DFT results

Compound, Space group, Method, Result
La3Au3Al5Ga, Cm, r2SCAN meta-GGA, density 7.426 g/cm³; mean distance to the nearest neighbour 2.733 Å; lattice constant a 7.505 Å; lattice constant b 13.00 Å; lattice constant c 6.094 Å; β of the conventional cell 114.2 °
Co2FeIn, Immm, r2SCAN meta-GGA, density 9.136 g/cm³; mean distance to the nearest neighbour 2.572 Å; mean distance from In to its 8 nearest neighbours 2.573 Å
Al7P4SbAs2, P1, r2SCAN meta-GGA, density 3.115 g/cm³; mean distance to the nearest neighbour 2.402 Å; lattice constant a 6.888 Å; lattice constant b 6.888 Å; lattice constant c 6.892 Å; mean distance from Sb to its 4 nearest neighbours 2.618 Å
ordered Hf2.5Zr0.5Se4, "P1, No. 1", r2SCAN meta-GGA, density 8.717 g/cm³; mean distance to the nearest neighbour 2.668 Å; lattice constant a 7.279 Å; lattice constant b 7.347 Å; lattice constant c 7.428 Å; mean distance from Zr to its 6 nearest neighbours 2.769 Å